DFT results

Calculations on trigonal Cs₂Ge₄O₇ [P3̄m1, #164] with HSE06 yield a theoretical bandgap energy of 4.46 eV.

With HSE06, we obtain for MnP-type ZrTe [Pnma] a theoretical bandgap energy of 0.00 eV.

Calculations on Cu3Ag [P4/mmm] with r²SCAN yield a theoretical bandgap energy of 0.00 eV.

Calculations on FrP2IO8 [C2/m] with HSE06 yield a theoretical bandgap energy of 3.63 eV.

With HSE06, we obtain for monoclinic K₅BaNbP₄ (potassium barium niobium phosphide) [Cc, #9] a theoretical bandgap energy of 1.83 eV.

With HSE06, we obtain for hexagonal SnNb₃S₆ (tin niobium sulfide) [P6₃/mcm, #193] a theoretical bandgap energy of 0.00 eV.

Calculations on orthorhombic Hf₃CBi₂ [Immm, #71] with r2SCAN+rVV10 yield a theoretical bandgap energy of 0.00 eV.

With HSE06, we obtain for rhombohedral Rb₄V₆O₁₂(TeO₆)(TeO₃)₂ [R3̄c, #167] a theoretical bandgap energy of 4.03 eV.

Calculations on orthorhombic Rb₂LiGaAs₂ (rubidium lithium gallium arsenide) [Ibam, #72] with HSE06 yield a theoretical bandgap energy of 1.79 eV.

With HSE06, we obtain for AuAs3 [Pmm2] a theoretical bandgap energy of 0.00 eV.

Calculations on orthorhombic CuMnCrO₄ (copper manganese chromium oxide) [Imma, #74] with HSE06 yield a theoretical bandgap energy of 0.24 eV.

Calculations on orthorhombic AgNiPtO₄ (silver nickel platinum oxide) [Imma, #74] with HSE06 yield a theoretical bandgap energy of 0.36 eV.

With r²SCAN, we obtain for cubic intermetallic Pt₇Au [Fm3̄m, #225] a theoretical bandgap energy of 0.00 eV.

With HSE06, we obtain for rhombohedral Na₄CeIn₃S₈ (sodium cerium indium sulfide) [R3̄m, #166] a theoretical bandgap energy of 2.00 eV.

Calculations on scheelite-type europium(II) molybdate with HSE06 yield a theoretical bandgap energy of 0.89 eV.

With HSE06, we obtain for Li2SrThSe4 [P2/m] a theoretical bandgap energy of 2.35 eV.

Calculations on cubic NbMnRuSi (niobium manganese ruthenium silicide) [F4̄3m, #216] with HSE06 yield a theoretical bandgap energy of 0.34 eV.

Calculations on C15H8BrNS2 [P-1] with HSE06 yield a theoretical bandgap energy of 2.84 eV.

Calculations on hexagonal NaTlTe₂ (sodium thallium telluride) [P6̄m2, #187] with HSE06 yield a theoretical bandgap energy of 0.00 eV.

Calculations on Na2Mn(AsO4)(CO3) [P21/m] with HSE06 yield a theoretical bandgap energy of 2.31 eV.

Calculations on monoclinic AlSbSe₄ [C2/m, #12] with HSE06 yield a theoretical bandgap energy of 0.00 eV.

With r²SCAN, we obtain for Rh2HfGe [I4/mmm] a theoretical bandgap energy of 0.00 eV.

Calculations on hexagonal ordered InTe₀.₅Se₀.₅ [P6̄m2, #187] with HSE06 yield a theoretical bandgap energy of 0.70 eV.

With r²SCAN, we obtain for FeCo6 [C2/m] a theoretical bandgap energy of 0.00 eV.